- Pt3Cu4 (R3m), +1% biaxial strain in the (0001) plane: PET-OMat-S (machine-learned potential) strain energy 2.751 meV per atom, mean biaxial stress (tension positive) 3.138 GPa
- Cu2GaFeO4 (copper gallium iron oxide) (P-6m2), +0.75% [1-100]/[0001] shear strain: DFT (PBEsol) (remark: doubtful) strain energy 0.061 meV per atom, τ 0.253 GPa
- SnGeSeTe (Pm), +3% biaxial strain in the (001) plane, other dimensions held: r2SCAN+rVV10 strain energy 10.78 meV per atom, mean biaxial stress (tension positive) 2.014 GPa
- rocksalt calcia (Fm-3m), biaxially strained by -3.6% in the (110) plane: rigid-ion Morse (force field) strain energy 26.70 meV per atom, mean biaxial stress (tension positive) -9.252 GPa
- PdSn3 intermetallic (Cmce), +1% biaxial strain in (001), no Poisson relaxation: SevenNet-0 (machine-learned potential) strain energy 1.549 meV per atom, mean biaxial stress (tension positive) 1.024 GPa
- GaIn4AsSb4 (Imm2), biaxially strained by -1.6% in the (001) plane: r2SCAN meta-GGA (remark: doubtful) strain energy 3.812 meV per atom
- TaTi intermetallic (P4/nmm), biaxially strained by -3% in the (100) plane: EAM (force field) strain energy 11.97 meV per atom, mean biaxial stress (tension positive) -3.431 GPa
- L10 NiPt (P4/mmm), -1.2% biaxial strain in the (100) plane: DFT-LDA (remark: doubtful) strain energy 4.824 meV per atom, mean biaxial stress (tension positive) -4.895 GPa
- Ru4Si3Ge (R3), uniaxially strained by +2.4% along [1-100], zero transverse strain: DFT (PBEsol) strain energy 8.347 meV per atom, uniaxial stress (+ tensile, − compressive) 8.377 GPa
- bismuth tribromide (P21/c), -0.5% [010] uniaxial strain: rev-vdW-DF2 strain energy 0.063 meV per atom, uniaxial stress (+ tensile, − compressive) -0.087 GPa
- RbSc5Te8 (rubidium scandium telluride) (C2/m), -2% [100] uniaxial strain: MACE-MPA-0+D3(BJ) (machine-learned potential) strain energy 1.832 meV per atom, uniaxial stress (+ tensile, − compressive) -0.984 GPa
- Ba2GaNbO6 (barium gallium niobium oxide) (P4/mmm), uniaxially strained by -2.4% along [100], zero transverse strain: r2SCAN meta-GGA strain energy 8.099 meV per atom, uniaxial stress (+ tensile, − compressive) -8.478 GPa
- tin monotelluride (Pnma), -0.5% [010] uniaxial strain: r2SCAN+rVV10 strain energy 0.087 meV per atom, uniaxial stress (+ tensile, − compressive) -0.177 GPa
- stannite copper cadmium germanium selenide, -2.4% [110] uniaxial strain: SOGGA strain energy 2.835 meV per atom, uniaxial stress (+ tensile, − compressive) -1.651 GPa
- Hf5Se9Te (P3m1), biaxially strained by +2% in the (0001) plane: r2SCAN+D3(BJ) strain energy 8.446 meV per atom, mean biaxial stress (tension positive) 2.604 GPa
- CaMgGe (calcium magnesium germanide) (P-62m), +1.6% [0001] uniaxial strain: PET-OMat-S (machine-learned potential) strain energy 1.422 meV per atom, uniaxial stress (+ tensile, − compressive) 1.200 GPa